* CuRb$_{4}$PBr$_{3}$ (P$\bar{6}$m2, #187): PBEsol mean density of states in a window of roughly ±0.2 eV centred on E$_{F}$ 0.228 states/eV per atom, maximum local spin moment 0.021 μB
* MoTi$_{3}$ZrN$_{5}$ (R3m, #160), -2.4% biaxial strain in the (0001) plane: RPBE mean density of states in a window of roughly ±0.2 eV centred on E$_{F}$ 0.365 states/eV per atom
* Pb2GeSi5 (Cmm2): LAK mean density of states in a window of roughly ±0.2 eV centred on E$_{F}$ 0.024 states/eV per atom
* Nb$_{2}$TaBaO$_{6}$ (Cm, #8): LAK mean density of states in a window of roughly ±0.2 eV centred on E$_{F}$ 0.265 states/eV per atom